Calculated properties

Mg₅Ta₃N₈ [R3̄m, no. 166], neutral tantalum vacancy defect (Vac(Ta)), calculated in a cell of 32 atoms / r²SCAN / mean outward shift of the defect site's first shell of neighbours 0.138 Å / largest shift of a host atom 0.196 Å
NbW₆Mo₅ [Immm, no. 71] / GGA-PBEsol / elastic Debye temperature 406.7 K
NaFeO₆I(112̄0) slab [P312, no. 149], slab thickness = 10.0 Å / LDA+U (remark: doubtful: it includes the strain energy of another functional's geometry) / surface energy 1.2 J/m2
KScTl₂I₆ [R3, no. 146], bromine on the iodine site (Br(I)) (site 1 of 2), 1-in-18 replacement / SevenNet-l3i5 (machine-learned potential) / substitution energy -0.6 eV